Relaxed structures from a DFT study of a Ga dangling bond (backed by three N) near the interface of SiO2 on the polar faces of Al0.25Ga0.75N

They can include metastable forms and reference structures, such as a clean host or a free molecule. Learned potentials proposed many of the starting structures, and made any amorphous part.

A reaction's end (Al20Ga59H9N76O73Si33), relaxed in r2SCAN:
270
Lattice="11.4786 0 0 -0.4415 11.4701 0 0.8757 -0.6175 24.9292" pbc="T T T"
N 2.251 8.831 0.427
N 8.446 7.173 0.492
N 4.571 11.043 0.564
N 9.348 4.147 0.66
N 6.194 4.883 0.725
N 3.248 5.707 0.691
N 0.108 6.436 0.672
N 5.378 7.915 0.661
N 1.818 0.398 0.849
N 7.169 1.891 0.845
N 0.98 3.382 0.823
N 10.701 9.549 0.821
N 7.728 10.307 0.815
N 10.32 1.126 0.912
N 4.076 2.687 0.938
Ga 7.979 5.395 1.238
Ga 1.869 7.017 1.238
Ga 10.242 7.699 1.215
Ga 4.045 9.28 1.194
Ga 6.738 0.071 1.325
Ga 3.687 0.835 1.279
Ga 11.101 4.688 1.309
Ga 7.164 8.503 1.294
Al 0.996 10.051 1.263
Al 0.539 1.646 1.44
Ga 8.954 2.382 1.381
Ga 2.73 3.967 1.402
Al 4.969 6.16 1.355
Al 9.43 10.843 1.405
Ga 5.855 3.157 1.478
N 7.969 5.433 3.222
N 1.912 6.995 3.228
N 10.212 7.704 3.19
N 7.093 8.47 3.237
N 4.044 9.208 3.195
N 1.038 9.967 3.179
N 6.708 0.076 3.274
N 3.662 0.84 3.257
N 0.565 1.634 3.302
N 8.904 2.395 3.324
N 2.745 3.986 3.335
N 11.107 4.676 3.255
N 4.945 6.202 3.257
N 9.377 10.781 3.279
N 5.844 3.193 3.389
Ga 0.104 6.465 3.847
Al 5.358 7.971 3.846
Ga 10.714 9.487 3.831
Ga 1.887 0.314 3.852
Ga 10.255 1.113 3.892
Ga 7.14 1.861 3.947
Ga 4.057 2.64 3.92
Ga 0.971 3.429 3.923
Ga 9.329 4.197 3.899
Al 6.253 4.958 3.906
Al 3.2 5.731 3.889
Ga 8.447 7.205 3.864
Al 2.319 8.741 3.854
Ga 7.591 10.261 3.885
Ga 4.506 11.005 3.888
N 1.862 0.32 5.8
N 10.234 1.101 5.823
N 9.371 4.201 5.845
N 6.249 4.95 5.803
N 3.163 5.732 5.794
N 0.117 6.431 5.821
N 8.442 7.222 5.814
N 5.338 8.004 5.758
N 2.332 8.714 5.781
N 10.69 9.492 5.779
N 7.535 10.292 5.839
N 7.109 1.823 5.884
N 4.04 2.632 5.859
N 0.929 3.436 5.854
N 4.519 10.986 5.852
Ga 3.631 0.826 6.45
Ga 0.53 1.614 6.418
Ga 8.899 2.388 6.426
Al 11.11 4.679 6.431
Al 1.858 6.958 6.398
Ga 10.222 7.711 6.41
Al 4.066 9.236 6.428
Ga 0.978 10 6.406
Ga 9.34 10.77 6.393
Al 6.678 0.069 6.459
Ga 5.813 3.168 6.489
Ga 2.717 3.936 6.454
Ga 8.004 5.441 6.496
Ga 4.937 6.224 6.491
Ga 7.1 8.486 6.465
N 8.887 2.377 8.344
N 11.103 4.649 8.317
N 1.857 6.93 8.302
N 4.095 9.206 8.344
N 9.322 10.76 8.324
N 6.654 0.085 8.353
N 3.586 0.863 8.399
N 0.544 1.573 8.354
N 2.747 3.887 8.4
N 7.954 5.414 8.449
N 10.18 7.721 8.351
N 7.054 8.454 8.428
N 0.964 10.046 8.377
N 5.772 3.202 8.451
N 4.982 6.217 8.487
Al 1.849 0.353 8.925
Ga 10.209 1.088 8.918
Ga 11.521 6.445 8.914
Ga 2.307 8.722 8.885
Ga 7.125 1.88 9.004
Al 4.036 2.629 8.991
Ga 0.955 3.375 9.005
Ga 9.336 4.148 9.011
Ga 3.199 5.661 9.04
Ga 10.628 9.497 8.955
Ga 7.547 10.264 8.966
Ga 4.459 11.017 9.035
Al 6.246 4.928 9.136
Ga 8.424 7.206 9.081
Al 5.347 7.98 9.126
N 1.805 0.339 10.817
N 10.189 1.098 10.826
N 4.005 2.624 10.849
N 11.549 6.476 10.83
N 7.189 1.88 10.938
N 9.363 4.086 10.931
N 2.254 8.682 10.853
N 10.625 9.524 10.943
N 7.564 10.274 10.883
N 0.923 3.285 10.954
N 3.128 5.704 11.042
N 8.447 7.21 11.024
N 4.405 10.977 11.017
N 6.261 4.918 11.1
N 5.283 8.035 11.094
Al 1.783 6.933 11.224
Ga 0.944 10.015 11.187
Al 0.44 1.512 11.446
Ga 6.662 0.102 11.509
Ga 3.569 0.878 11.539
Al 8.936 2.346 11.539
Ga 11.136 4.656 11.501
Ga 9.299 10.818 11.465
Ga 5.775 3.068 11.581
Ga 2.683 3.85 11.662
Ga 8.113 5.39 11.705
Ga 10.227 7.709 11.702
Ga 7.137 8.518 11.656
Al 3.898 9.248 11.688
Ga 4.924 6.203 11.807
O 11.69 0.929 13.086
O 9.304 2.149 13.232
O 5.424 2.248 13.18
H 2.711 3.772 13.193
O 11.467 5.176 13.214
H 10.489 7.884 13.202
O 6.874 -0.113 13.275
O 3.061 9.251 13.263
O 8.796 5.337 13.397
O 7.517 8.903 13.415
N 3.056 0.812 13.454
H 2.089 0.51 13.602
O 5.001 6.191 13.646
O 9.054 11.053 13.692
Si 10.295 1.085 13.914
H 3.134 1.737 13.882
H 3.695 0.211 13.981
Si 7.479 10.396 14.004
Si 10.196 5.277 14.197
Si 5.505 2.478 14.756
Si 3.241 9.239 14.882
O 6.62 3.632 14.973
Si 4.399 6.359 15.132
O 4.279 10.465 15.086
O 3.978 2.852 15.219
O 10.34 4.015 15.206
O 10.276 6.567 15.216
O 3.129 5.33 15.301
O 10.759 1.469 15.418
O 3.813 7.84 15.358
O 6.961 10.467 15.545
O 1.361 3.218 15.633
O 5.919 1.213 15.678
O 1.911 9.504 15.796
Si 5.944 -0.377 15.946
Si 2.857 3.833 15.858
Si 11.259 2.943 15.959
O 8.054 5.54 16.104
Si 7.419 4.046 16.302
O 5.43 6.251 16.403
Si 9.194 6.684 16.399
O 8.774 8.259 16.582
O 10.988 9.725 16.725
O 8.446 2.91 16.814
Si 1.049 9.418 17.179
O 3.119 3.852 17.43
Si 9.551 9.413 17.431
O 6.315 4.114 17.5
O 5.139 10.701 17.458
O 10.919 3.01 17.555
O 8.638 10.73 17.726
Si 5.876 5.633 17.849
O 9.759 6.265 17.863
O 1.133 7.979 17.967
Si 9.392 2.918 18.141
O 1.568 10.574 18.22
O 7.18 6.244 18.646
Si 3.283 4.668 18.795
O 4.598 5.623 18.827
O 9.961 8.907 18.919
Si 5.543 -0.345 19.015
O 9.209 1.566 18.988
O 2.001 5.627 18.981
Si 8.716 5.773 19.01
Si 8.62 0.07 19.083
O 8.937 4.162 19.092
O 4.593 0.965 19.181
O 7.045 0.122 19.34
Si 1.52 7.129 19.316
Si 1.791 -0.323 19.735
O 4.611 9.805 19.848
O 2.155 1.241 19.909
O 3.468 3.489 19.863
O 2.753 7.91 20.006
Si 3.633 1.907 20.105
Si 10.087 9.835 20.249
O 11.304 10.883 20.165
O 9.125 6.468 20.401
O 11.771 6.892 20.373
O 8.775 10.755 20.375
Si 3.396 9.197 20.742
O 2.279 10.367 20.804
Si 10.385 7.134 21.163
O 10.255 8.73 21.396
O 4.302 1.917 21.568
O 5.765 -0.247 22.083
O 3.676 8.726 22.281
Si 5.221 1.154 22.624
O 10.226 6.483 22.679
O 6.166 8.62 23.129
O 5.328 4.179 23.206
O 1.572 7.293 23.19
O 8.757 4.104 23.343
O 11.478 4.219 23.269
O 2.725 4.698 23.31
O 6.418 1.928 23.401
O 10.142 1.898 23.36
O 7.407 6.25 23.377
O 8.163 -0.568 23.546
O 1.512 0.876 23.472
O 4.669 6.598 23.505
O 8.734 8.327 23.519
Si 2.677 8.386 23.536
Ga 5.981 10.35 23.512
Ga 1.153 5.562 23.646
O 1.935 9.849 23.65
O 10.301 10.353 23.614
O 4.099 0.613 23.746
Ga 6.996 3.718 23.712
Si 8.962 6.747 23.681
Si 10.175 3.445 23.771
Si 4.176 5.068 23.815
Si 6.141 7.219 23.81
Ga 11.244 0.595 23.862
Si 2.667 -0.072 24.018
Si 8.826 9.851 23.974
H 8.001 1.248 24.749
H 1.884 2.751 24.727
H 11.526 9.024 24.729
H 5.053 2.124 24.856

A reaction's end (Al20Ga59H9N76O73Si33), relaxed in r2SCAN:
270
Lattice="11.4786 0 0 -0.4415 11.4701 0 0.8757 -0.6175 24.9292" pbc="T T T"
N 2.272 8.844 0.432
N 8.466 7.19 0.489
N 4.602 11.062 0.557
N 9.373 4.163 0.658
N 6.217 4.901 0.727
N 3.277 5.724 0.691
N 0.133 6.449 0.677
N 5.402 7.939 0.659
N 7.194 1.91 0.844
N 1.009 3.398 0.825
N 10.722 9.563 0.825
N 7.756 10.332 0.811
N 1.84 0.41 0.867
N 10.346 1.141 0.908
N 4.106 2.706 0.938
Ga 8.005 5.412 1.238
Ga 1.896 7.031 1.241
Ga 10.265 7.713 1.215
Ga 4.072 9.303 1.192
Ga 6.764 0.09 1.324
Ga 3.72 0.851 1.272
Ga 11.126 4.701 1.31
Ga 7.191 8.527 1.292
Al 1.018 10.062 1.269
Al 0.564 1.663 1.442
Ga 8.98 2.398 1.381
Ga 2.761 3.984 1.402
Al 4.997 6.183 1.356
Al 9.455 10.86 1.408
Ga 5.884 3.176 1.485
N 8.003 5.451 3.223
N 1.949 7.009 3.23
N 10.243 7.719 3.19
N 7.129 8.492 3.236
N 4.083 9.228 3.194
N 1.071 9.978 3.181
N 6.745 0.095 3.274
N 3.703 0.86 3.254
N 0.597 1.654 3.303
N 8.937 2.413 3.324
N 2.784 4.003 3.336
N 11.139 4.691 3.255
N 4.983 6.223 3.261
N 9.409 10.799 3.279
N 5.881 3.211 3.397
Ga 1.927 0.331 3.836
Ga 0.137 6.48 3.842
Al 5.398 7.994 3.849
Al 2.361 8.757 3.849
Ga 10.743 9.503 3.829
Ga 10.288 1.131 3.891
Ga 4.094 2.657 3.926
Ga 1.008 3.449 3.919
Ga 9.362 4.214 3.901
Al 6.292 4.977 3.91
Al 3.24 5.747 3.89
Ga 8.478 7.225 3.868
Ga 7.626 10.282 3.895
Ga 4.547 11.025 3.891
Ga 7.175 1.875 3.954
N 1.915 0.336 5.778
N 10.277 1.122 5.819
N 0.975 3.459 5.849
N 9.411 4.22 5.848
N 6.297 4.967 5.809
N 3.213 5.747 5.799
N 0.159 6.444 5.815
N 8.477 7.242 5.819
N 5.391 8.029 5.764
N 2.388 8.728 5.772
N 10.725 9.508 5.773
N 7.58 10.316 5.849
N 7.151 1.835 5.892
N 4.085 2.651 5.87
N 4.572 11.008 5.856
Ga 3.678 0.836 6.449
Ga 0.584 1.628 6.391
Ga 8.941 2.404 6.43
Al 11.151 4.694 6.431
Al 1.9 6.976 6.379
Ga 10.262 7.724 6.402
Al 4.121 9.261 6.434
Ga 1.024 10.015 6.373
Ga 9.384 10.795 6.406
Al 6.725 0.085 6.488
Ga 5.865 3.184 6.494
Ga 2.758 3.952 6.456
Ga 8.049 5.462 6.508
Ga 4.993 6.251 6.485
Ga 7.151 8.518 6.489
N 0.623 1.586 8.31
N 8.934 2.393 8.343
N 11.147 4.652 8.322
N 1.901 6.946 8.281
N 10.226 7.721 8.338
N 1.021 10.051 8.318
N 9.387 10.794 8.337
N 6.71 0.098 8.393
N 3.64 0.876 8.398
N 2.792 3.909 8.424
N 4.162 9.239 8.351
N 5.831 3.219 8.461
N 8.002 5.437 8.467
N 5.046 6.253 8.487
N 7.118 8.5 8.46
Ga 2.364 8.748 8.841
Al 1.896 0.344 8.911
Ga 10.305 1.137 8.917
Ga 0.089 6.453 8.906
Ga 10.698 9.502 8.916
Ga 7.187 1.89 9.034
Al 4.099 2.631 8.96
Ga 0.974 3.353 8.996
Ga 9.376 4.154 9.02
Ga 3.26 5.714 8.98
Ga 7.63 10.305 9.037
Al 6.294 4.948 9.143
Ga 8.474 7.236 9.098
Al 5.411 8.021 9.148
Ga 4.505 11.052 9.091
N 1.857 0.267 10.763
N 10.36 1.215 10.789
N 4.06 2.656 10.833
N 0.131 6.47 10.831
N 2.339 8.674 10.782
N 9.41 4.089 10.947
N 10.714 9.486 10.867
N 7.254 1.896 10.975
N 0.977 3.273 10.981
N 3.198 5.745 11.02
N 8.49 7.239 11.045
N 7.713 10.346 10.975
N 6.3 4.935 11.118
N 5.35 8.083 11.122
N 4.442 11.038 11.091
Al 1.84 6.966 11.187
Ga 1.02 9.972 11.176
Ga 2.729 3.907 11.291
Ga 9.545 10.915 11.417
Ga 11.178 4.66 11.484
Ga 6.739 0.122 11.609
Ga 3.552 0.941 11.646
Al 9.035 2.32 11.558
Ga 5.838 3.071 11.594
Al 0.636 1.405 11.695
Ga 8.161 5.409 11.685
Ga 10.283 7.735 11.685
Ga 7.224 8.59 11.73
Al 3.925 9.284 11.689
Ga 5.002 6.255 11.827
O 11.188 0.159 12.923
N 2.218 1.402 13.043
O 5.294 2.165 13.12
O 9.291 1.929 13.243
O 11.522 5.113 13.225
H 10.548 7.889 13.189
O 2.936 9.201 13.19
H 2.814 4.214 13.307
H 2.057 4.31 13.262
O 6.854 -0.113 13.375
O 8.835 5.32 13.372
O 7.435 8.899 13.523
H 2.022 0.591 13.628
H 2.513 2.1 13.72
O 4.913 6.139 13.667
Si 10.132 0.804 14.043
Si 10.221 5.234 14.181
Si 7.298 10.341 14.247
O 8.778 11.019 14.52
Si 5.387 2.456 14.697
Si 3.105 9.284 14.81
O 6.565 3.57 14.862
O 3.919 10.662 14.982
O 3.891 3.004 15.077
O 10.292 3.939 15.147
O 11.03 1.445 15.238
Si 4.382 6.453 15.165
O 10.292 6.508 15.211
O 3.907 7.985 15.287
O 3.086 5.466 15.44
O 1.346 3.372 15.642
O 5.734 1.242 15.705
O 6.485 10.282 15.659
O 1.784 9.37 15.754
Si 5.571 -0.351 15.946
Si 11.276 2.92 15.89
Si 2.849 3.926 15.904
O 8.011 5.491 16.017
Si 7.359 4.002 16.195
Si 9.151 6.625 16.341
O 5.405 6.322 16.436
O 8.703 8.19 16.493
O 8.383 2.861 16.708
O 10.917 9.666 16.68
Si 0.966 9.374 17.157
Si 9.466 9.355 17.336
O 6.249 4.091 17.385
O 4.639 10.754 17.434
O 10.859 2.9 17.469
O 3.168 3.777 17.455
O 8.557 10.675 17.59
Si 5.845 5.595 17.831
O 9.712 6.209 17.806
Si 9.324 2.841 18.039
O 1.075 7.961 17.985
O 1.47 10.559 18.179
O 7.158 6.167 18.628
Si 3.25 4.625 18.817
O 4.593 5.539 18.848
O 9.837 8.848 18.838
Si 8.497 -0.004 18.935
O 9.092 1.492 18.876
O 1.968 5.599 18.918
Si 5.358 -0.341 18.973
O 8.903 4.082 19.006
Si 8.696 5.695 18.965
O 6.914 0.027 19.089
O 4.531 1.019 19.278
Si 1.49 7.092 19.305
Si 1.67 -0.378 19.709
O 3.315 3.473 19.927
O 4.5 9.826 19.863
O 2.067 1.173 19.961
O 2.748 7.827 20.001
O 11.162 10.85 20.084
Si 3.516 1.896 20.186
Si 9.951 9.789 20.157
O 8.62 10.689 20.249
O 9.126 6.358 20.363
O 11.751 6.871 20.373
Si 3.307 9.157 20.731
O 2.11 10.246 20.771
Si 10.341 7.1 21.126
O 10.134 8.695 21.314
O 4.187 1.924 21.652
O 5.785 -0.201 22.057
O 3.646 8.735 22.271
Si 5.204 1.173 22.631
O 10.205 6.491 22.658
O 6.162 8.647 23.12
O 5.354 4.223 23.189
O 1.566 7.306 23.206
O 8.77 4.106 23.344
O 11.489 4.243 23.262
O 2.746 4.714 23.315
O 10.174 1.912 23.358
O 6.4 1.957 23.4
O 7.414 6.271 23.375
O 8.186 -0.547 23.534
O 1.546 0.889 23.483
O 4.674 6.629 23.512
O 8.738 8.347 23.529
Si 2.678 8.393 23.547
Ga 6.001 10.383 23.487
O 10.323 10.365 23.593
Ga 7.008 3.739 23.713
Ga 1.172 5.571 23.651
Si 8.968 6.768 23.68
O 1.935 9.856 23.673
O 4.137 0.574 23.781
Si 10.193 3.458 23.769
Si 4.197 5.093 23.815
Si 6.151 7.247 23.807
Ga 11.273 0.604 23.857
Si 2.685 -0.071 24.04
Si 8.848 9.874 23.969
H 8.028 1.268 24.748
H 1.914 2.766 24.728
H 11.548 9.038 24.733
H 5.098 2.144 24.857

A reaction's end (Al20Ga59H9N76O73Si33), relaxed in r2SCAN:
270
Lattice="11.4786 0 0 -0.4415 11.4701 0 0.8757 -0.6175 24.9292" pbc="T T T"
N 2.252 8.831 0.427
N 8.447 7.173 0.492
N 4.572 11.043 0.564
N 9.35 4.147 0.66
N 6.195 4.883 0.725
N 3.249 5.707 0.691
N 0.11 6.436 0.672
N 5.379 7.915 0.661
N 1.819 0.398 0.849
N 7.17 1.891 0.845
N 0.982 3.382 0.823
N 10.703 9.549 0.822
N 7.729 10.307 0.815
N 10.321 1.126 0.913
N 4.078 2.687 0.938
Ga 7.98 5.395 1.238
Ga 1.871 7.017 1.238
Ga 10.244 7.699 1.215
Ga 4.046 9.28 1.194
Ga 6.739 0.071 1.325
Ga 3.689 0.834 1.28
Ga 11.102 4.688 1.309
Ga 7.165 8.503 1.294
Al 0.997 10.051 1.263
Al 0.54 1.646 1.44
Ga 8.955 2.382 1.382
Ga 2.731 3.967 1.402
Al 4.97 6.16 1.355
Al 9.431 10.843 1.405
Ga 5.857 3.157 1.478
N 7.97 5.433 3.222
N 1.914 6.995 3.228
N 10.214 7.704 3.19
N 7.094 8.47 3.237
N 4.045 9.208 3.195
N 1.039 9.967 3.179
N 6.709 0.076 3.274
N 3.663 0.84 3.257
N 0.566 1.634 3.303
N 8.905 2.394 3.324
N 2.746 3.985 3.335
N 11.108 4.676 3.256
N 4.946 6.202 3.257
N 9.379 10.781 3.279
N 5.846 3.193 3.39
Ga 0.105 6.465 3.847
Al 5.359 7.971 3.846
Ga 10.715 9.487 3.831
Ga 1.888 0.314 3.852
Ga 10.256 1.113 3.892
Ga 7.141 1.861 3.947
Ga 4.058 2.64 3.921
Ga 0.972 3.428 3.923
Ga 9.33 4.197 3.899
Al 6.255 4.958 3.906
Al 3.201 5.731 3.889
Ga 8.449 7.205 3.865
Al 2.32 8.741 3.854
Ga 7.592 10.261 3.886
Ga 4.508 11.005 3.888
N 1.863 0.32 5.8
N 10.235 1.101 5.823
N 9.372 4.201 5.845
N 6.25 4.95 5.803
N 3.164 5.732 5.794
N 0.119 6.431 5.821
N 8.443 7.222 5.814
N 5.339 8.004 5.758
N 2.333 8.713 5.781
N 10.691 9.492 5.779
N 7.536 10.292 5.839
N 7.109 1.823 5.884
N 4.042 2.632 5.86
N 0.93 3.436 5.854
N 4.52 10.986 5.853
Ga 0.532 1.614 6.419
Ga 8.9 2.388 6.426
Al 11.111 4.679 6.431
Al 1.859 6.957 6.398
Ga 10.223 7.711 6.41
Al 4.067 9.236 6.428
Ga 0.979 10 6.406
Ga 9.341 10.77 6.393
Al 6.679 0.069 6.459
Ga 3.632 0.826 6.45
Ga 5.814 3.167 6.49
Ga 2.718 3.936 6.454
Ga 8.005 5.441 6.496
Ga 4.938 6.224 6.491
Ga 7.101 8.486 6.466
N 8.888 2.377 8.344
N 11.104 4.648 8.317
N 1.858 6.93 8.302
N 4.096 9.205 8.344
N 9.323 10.76 8.325
N 6.655 0.085 8.353
N 3.587 0.863 8.4
N 0.545 1.573 8.354
N 2.748 3.887 8.401
N 7.954 5.414 8.449
N 10.181 7.721 8.351
N 7.055 8.454 8.429
N 0.965 10.046 8.377
N 5.773 3.202 8.451
N 4.982 6.217 8.487
Al 1.85 0.352 8.925
Ga 10.21 1.088 8.918
Ga 11.522 6.445 8.914
Ga 2.308 8.722 8.885
Ga 7.126 1.88 9.004
Al 4.037 2.629 8.991
Ga 0.956 3.375 9.005
Ga 9.337 4.148 9.011
Ga 3.2 5.661 9.04
Ga 10.629 9.497 8.955
Ga 7.548 10.263 8.966
Ga 4.46 11.017 9.036
Al 6.247 4.928 9.136
Ga 8.425 7.206 9.081
Al 5.348 7.98 9.127
N 1.805 0.339 10.817
N 10.189 1.098 10.826
N 4.006 2.624 10.849
N 11.55 6.475 10.831
N 7.19 1.88 10.938
N 9.363 4.086 10.932
N 2.255 8.681 10.852
N 10.626 9.524 10.943
N 7.565 10.274 10.883
N 0.923 3.285 10.954
N 3.129 5.704 11.042
N 8.448 7.21 11.025
N 4.406 10.977 11.018
N 6.261 4.918 11.101
N 5.283 8.035 11.094
Al 1.784 6.933 11.224
Ga 0.945 10.014 11.188
Al 0.441 1.512 11.447
Ga 6.663 0.102 11.509
Ga 3.569 0.878 11.539
Al 8.937 2.346 11.54
Ga 11.137 4.656 11.502
Ga 9.299 10.818 11.465
Ga 5.776 3.068 11.581
Ga 2.684 3.85 11.662
Ga 8.113 5.39 11.705
Ga 10.228 7.709 11.703
Ga 7.137 8.518 11.657
Al 3.898 9.248 11.688
Ga 4.924 6.203 11.807
O 11.69 0.929 13.087
O 9.305 2.148 13.232
O 5.423 2.247 13.18
H 2.712 3.773 13.193
O 11.465 5.176 13.215
H 10.489 7.884 13.202
O 6.873 -0.113 13.275
O 3.059 9.251 13.263
O 8.793 5.336 13.398
O 7.516 8.903 13.416
N 3.056 0.812 13.454
H 2.09 0.508 13.602
O 4.999 6.192 13.646
O 9.054 11.053 13.693
Si 10.295 1.084 13.915
H 3.133 1.737 13.882
H 3.696 0.211 13.981
Si 7.479 10.395 14.005
Si 10.194 5.276 14.197
Si 5.503 2.477 14.756
Si 3.238 9.24 14.881
O 6.617 3.632 14.973
Si 4.396 6.359 15.132
O 4.277 10.465 15.085
O 3.976 2.852 15.219
O 10.338 4.015 15.207
O 10.273 6.567 15.217
O 3.127 5.329 15.301
O 10.758 1.469 15.419
O 3.809 7.84 15.358
O 6.959 10.467 15.545
O 1.359 3.219 15.634
O 5.917 1.213 15.678
O 1.909 9.505 15.795
Si 5.943 -0.377 15.945
Si 2.855 3.833 15.858
Si 11.257 2.943 15.96
O 8.051 5.541 16.105
Si 7.416 4.047 16.302
O 5.427 6.252 16.404
Si 9.191 6.684 16.399
O 8.772 8.26 16.582
O 10.986 9.726 16.724
O 8.443 2.911 16.814
Si 1.046 9.419 17.179
O 3.119 3.851 17.43
Si 9.548 9.414 17.43
O 6.312 4.115 17.5
O 5.136 10.7 17.457
O 10.916 3.01 17.556
O 8.636 10.731 17.726
Si 5.872 5.634 17.85
O 9.755 6.266 17.863
O 1.131 7.98 17.966
Si 9.389 2.919 18.141
O 1.566 10.574 18.22
O 7.176 6.244 18.646
Si 3.28 4.668 18.795
O 4.595 5.623 18.828
O 9.958 8.908 18.919
Si 5.539 -0.344 19.013
O 9.206 1.567 18.988
O 1.998 5.626 18.979
Si 8.713 5.773 19.011
Si 8.616 0.071 19.083
O 8.934 4.162 19.092
O 4.59 0.965 19.179
O 7.042 0.122 19.338
Si 1.518 7.129 19.315
Si 1.788 -0.324 19.736
O 4.608 9.806 19.847
O 2.153 1.241 19.912
O 3.464 3.489 19.864
O 2.751 7.909 20.004
Si 3.631 1.907 20.106
Si 10.084 9.835 20.249
O 11.301 10.884 20.165
O 9.123 6.469 20.401
O 11.768 6.893 20.371
O 8.772 10.755 20.374
Si 3.393 9.197 20.741
O 2.275 10.365 20.804
Si 10.383 7.135 21.162
O 10.252 8.73 21.395
O 4.303 1.917 21.567
O 5.766 -0.247 22.083
O 3.676 8.725 22.28
Si 5.222 1.154 22.623
O 10.225 6.483 22.678
O 6.166 8.62 23.129
O 5.329 4.179 23.206
O 1.572 7.293 23.19
O 8.758 4.104 23.343
O 11.479 4.219 23.269
O 2.726 4.698 23.31
O 6.419 1.928 23.4
O 10.143 1.898 23.36
O 7.408 6.25 23.377
O 8.164 -0.568 23.546
O 1.513 0.876 23.472
O 4.67 6.598 23.505
O 8.734 8.327 23.52
Si 2.678 8.386 23.535
Ga 5.982 10.35 23.512
Ga 1.154 5.561 23.646
O 10.302 10.353 23.615
O 4.1 0.614 23.746
Ga 6.997 3.718 23.712
Si 8.963 6.747 23.681
O 1.937 9.849 23.65
Si 10.176 3.445 23.771
Si 4.177 5.068 23.815
Si 6.141 7.219 23.81
Ga 11.246 0.595 23.862
Si 2.668 -0.072 24.018
Si 8.827 9.851 23.975
H 8.002 1.247 24.749
H 1.885 2.751 24.727
H 11.527 9.024 24.729
H 5.054 2.123 24.856
